{"compound": "amorphous InGaZnO4 cooled from the melt at 270 K/ps", "system": "O atom (bonded to 1 In, 2 Ga and 1 Zn; 3.59 Å from the defect) at interstitial H (charge -1; as a hydroxyl; nearest metals Ga at 2.4 Å, In at 2.5 Å, Zn at 2.5 Å, In at 2.8 Å and In at 2.8 Å)", "method": "r2SCAN meta-GGA", "remark": "such values missed their lab check; a learned potential made the glass; metals trap two of the electrons, and in HSE06 such forms are almost never as stable as charge +1; includes a lasting rearrangement of the glass", "electric quadrupole coupling constant C_Q of the O-17 nucleus [MHz]": 2.08, "quadrupolar asymmetry parameter ηQ": 0.50}